DFT results

| compound | symmetry | case | functional | remark | result |
|---|---|---|---|---|---|
| ScHf2Co4Si4 | C2/m | neutral Hf vacancy, 33-atom cell, from the pure elements | r2SCAN+rVV10 | doubtful: it includes the strain energy of another functional's geometry | formation energy 4.80 eV |
| monoclinic PbRuSiY | P2$_1$/m, #11 | - | DFT (r2SCAN) | - | lattice constant a 4.488 Å; lattice constant b 4.255 Å; lattice constant c 8.825 Å; density 8.442 g/cm³; mean distance to the nearest neighbour 2.580 Å; mean distance from Y to its 14 nearest neighbours 3.275 Å |
| Pt2Ag3 | - | (110) film, about 9 Å thick ({210} on the underlying cubic axes), with Au for the outermost Ag | hybrid DFT (HSE06) | - | work function 4.96 eV |
| ScZrP2 | R-3m | (11-20) surface, 7.4 Å film | hybrid DFT (HSE06) | - | calculated band gap 0.00 eV |